Crystal & System & Functional & Remark & Result \\
\hline
interstitially incorporated Nb in amorphous Cu$_{50}$Zr$_{50}$ & geometry-optimized from the largest cavities, site average & RPBE on r2SCAN geometries & not checked against measurements; a learned potential made the glass; other atoms move most in some hops & saddle-point energy of the lowest-barrier hop relative to bulk Nb 1.67 eV \\
interstitially incorporated Pt in amorphous TaN & geometry-optimized from the largest cavities, site average & r2SCAN & this method missed its lab check; a learned potential made the glass; other atoms move most in some hops; an estimate, as the glass settled further at some sites; single hops understate the barrier to diffusion & saddle-point energy of the lowest-barrier hop relative to bulk Pt 2.60 eV \\
interstitially incorporated K in amorphous Ru$_{72}$B$_{28}$ & geometry-optimized from the largest cavities, site average & RPBE on r2SCAN geometries & not checked against measurements; a learned potential made the glass; other atoms move most in some hops & saddle-point energy of the lowest-barrier hop relative to bulk K 7.15 eV \\
interstitially incorporated Be in amorphous Ta$_4$N$_5$ & geometry-optimized from the largest cavities, site average & PBEsol on r2SCAN geometries & the same calculation in r2SCAN missed its lab check; a learned potential made the glass; an estimate, as the glass settled further at some sites; single hops understate the barrier to diffusion & saddle-point energy of the lowest-barrier hop relative to bulk Be 0.44 eV \\
an extra Re atom in amorphous Cu50Ta50 & relaxed from the largest voids, mean over sites & RPBE on r2SCAN geometries & not checked against measurements; a learned potential made the glass; other atoms move most in some hops & saddle-point energy of the lowest-barrier hop relative to bulk Re 1.87 eV \\
interstitially incorporated Re in amorphous Ni$_{50}$Zr$_{50}$ & geometry-optimized from the largest cavities, site average & RPBE on r2SCAN geometries & not checked against measurements; a learned potential made the glass; some hops end in hardly any well; other atoms move most in some hops & saddle-point energy of the lowest-barrier hop relative to bulk Re 1.40 eV \\
interstitially incorporated Re in amorphous Ta$_{50}$Si$_{20}$N$_{30}$ & geometry-optimized from the largest cavities, site average & r2SCAN & this method missed its lab check; a learned potential made the glass; an estimate, as the glass settled further at some sites; single hops understate the barrier to diffusion & saddle-point energy of the lowest-barrier hop relative to bulk Re 2.06 eV \\
interstitially incorporated Mo in amorphous Ti$_{37}$Al$_{27}$C$_{36}$ & geometry-optimized from the largest cavities, site average & PBEsol on r2SCAN geometries & the same calculation in r2SCAN missed its lab check; a learned potential made the glass; an estimate, as the glass settled further at some sites; single hops understate the barrier to diffusion & saddle-point energy of the lowest-barrier hop relative to bulk Mo 1.90 eV \\
interstitially incorporated Hf in amorphous Zr$_{41}$Si$_{11}$N$_{48}$ & geometry-optimized from the largest cavities, site average & PBEsol on r2SCAN geometries & the same calculation in r2SCAN missed its lab check; a learned potential made the glass; an estimate, as the glass settled further at some sites; single hops understate the barrier to diffusion & saddle-point energy of the lowest-barrier hop relative to bulk Hf 0.41 eV \\
interstitially incorporated Ga in amorphous Ni$_{50}$Ta$_{50}$ & geometry-optimized from the largest cavities, site average & PBEsol on r2SCAN geometries & not checked against measurements; a learned potential made the glass; some hops end in hardly any well & saddle-point energy of the lowest-barrier hop relative to bulk Ga 1.26 eV \\
interstitially incorporated Y in amorphous W$_{50}$Si$_{20}$N$_{30}$ & geometry-optimized from the largest cavities, site average & PBEsol on r2SCAN geometries & the same calculation in r2SCAN missed its lab check; a learned potential made the glass; other atoms move most in some hops; a lower path may be missing; an estimate, as the glass settled further at some sites; single hops understate the barrier to diffusion & saddle-point energy of the lowest-barrier hop relative to bulk Y 0.98 eV \\